[GLLB-SC] Ba3SrTa2O9 (barium strontium tantalum oxide) (P-3m1, no. 164) (remark: doubtful): hole conductivity effective mass (directional harmonic mean) = 1.942 m_0
[PET-OMat-S (machine-learned potential)] Al8BGe5 (R-3m, no. 166): compression modulus = 61 GPa
[GGA-PBE] L12 NbCo3 (Pm-3m, no. 221), (001) in-plane biaxial strain of -3%, no out-of-plane cell relaxation (remark: without LO-TO splitting): ω_max(Γ) = 296 1/cm
[GGA-PBE] InSc2AlO6 (indium scandium aluminum oxide) (R3, no. 146), (0001) in-plane biaxial strain of +1.5%: calculated lowest direct band-gap energy E_dir = 3.520 eV